Simulation summary

We ran r2SCAN+rVV10 on Ge–As–Se glass (16 at.% Ge, 50 at.% As and 34 at.% Se) (remark: a learned potential made the glass) and found that its ρ is 4.538 g/cm3, its Young's modulus E is 23.3 GPa, its average coordination number Z is 2.82, its average bond length d_avg is 2.447 Å and its per-atom formation energy is -0.0181 eV per atom.
When HfAlTaZrOx glass (Hf:Al:Ta:Zr = 44:23:18:15) is calculated with r2SCAN+rVV10 (remark: a learned potential made the glass), the ρ is 7.557 g/cm3, the Young's modulus E is 143 GPa, the mean cationic coordination number ⟨CN⟩ is 6.00, the average bond length d_avg is 2.037 Å and the per-atom formation energy is -3.47 eV per atom.
We ran r2SCAN+rVV10 on Si-Ca-O-N glass (cation ratio Si:Ca = 92:8, N/(N+O) = 0.76) (remark: a learned potential made the glass) and found that its ρ is 2.951 g/cm3, its Young's modulus E is 197 GPa, its mean cationic coordination number ⟨CN⟩ is 4.21, its average bond length d_avg is 1.818 Å and its per-atom formation energy is -1.49 eV per atom.
When Si-B-La-O-N glass (cation ratio Si:B:La = 59:23:18, N/(N+O) = 0.49) is calculated with r2SCAN+rVV10 (remark: a learned potential made the glass), the ρ is 3.462 g/cm3, the Young's modulus E is 106 GPa, the mean cationic coordination number ⟨CN⟩ is 4.25, the average bond length d_avg is 1.906 Å and the per-atom formation energy is -2.08 eV per atom.
We ran r2SCAN+rVV10 on HfZrMgOx glass (Hf:Zr:Mg = 63:30:7) (remark: a learned potential made the glass) and found that its ρ is 7.860 g/cm3, its Young's modulus E is 140 GPa, its mean cationic coordination number ⟨CN⟩ is 6.24, its average bond length d_avg is 2.104 Å and its per-atom formation energy is -3.66 eV per atom.
We ran r2SCAN+rVV10 on amorphous Ge15S47Te38 (remark: a learned potential made the glass) and found that its ρ is 3.988 g/cm3, its Young's modulus E is 16.8 GPa, its average coordination number Z is 2.41, its average bond length d_avg is 2.421 Å and its per-atom formation energy is -0.0616 eV per atom.
We ran r2SCAN+rVV10 on amorphous Si78Y9Ca7Sr6 oxynitride with 17% N (remark: a learned potential made the glass) and found that its ρ is 2.874 g/cm3, its Young's modulus E is 75.7 GPa, its mean cationic coordination number ⟨CN⟩ is 4.45, its average bond length d_avg is 1.885 Å and its per-atom formation energy is -2.74 eV per atom.
When Ni–Zr–N glass (59 at.% Ni, 32 at.% Zr and 9 at.% N) is calculated with r2SCAN (remark: a learned potential made the glass), the ρ is 7.841 g/cm3, the average coordination number Z is 11.1, the average bond length d_avg is 2.660 Å and the per-atom formation energy is -0.488 eV per atom.